1. CH2CH* → CH2C* + H* step on a η2-CuAl(001) slab with Al/Cu termination, Miller indices referred to axes b < c < a: optB88-vdW//rev-vdW-DF2 (remark: not checked against measurements) surface reaction energy ΔE, each adsorbate in its own cell 0.55 eV
2. reaction Cu(Me-amd)* → Cu(CH3NC(CH3)NCH2)* + H* on Al-terminated θ-CuAl2(001) precovered with 15.7 Al per nm², 1.46 nm² cell, Me-amd: N,N'-dimethylacetamidinate: optB88-vdW//rev-vdW-DF2 (remark: the same calculation in rev-vdW-DF2 missed its lab check on clean surfaces' barriers; the surface itself rearranges; an adsorbed state may be short-lived; no saddle was found on the path) maximum energy along the proposed reaction path, relative to the adsorbed reactant 1.47 eV
3. Sc-site Ni at the [001] symmetric tilt Σ5 (310) boundary in the L1₂ intermetallic Al3Sc, substituting on the most compressed Sc site, one solute atom per 1.06 nm²: r²SCAN (remark: not checked against measurements) impurity segregation energy with respect to a substitutional lattice site in bulk Al3Sc (negative if bound) -0.01 eV
4. gaseous RuF3, name: ruthenium trifluoride: binary-encounter-Bethe (BEB) theory on G0W0 levels//ωB97X-D3(BJ) (remark: not checked against measurements) σ_ion (total, electron impact, 100 eV) 8.68 Å², σ_ion (total, electron impact, 200 eV) 7.85 Å², σ_ion (total, electron impact, 500 eV) 5.14 Å², σ_ion (total, electron impact, 1000 eV) 3.26 Å²